Computed values

Compound, Symmetry, Case, Method, E_f [eV]
HfTi3Ga2, Pmc21, "neutral Ti-on-Ga antisite (next to 1 Hf and 8 Ti), 24-atom cell, from the pure elements", PBEsol, 1.7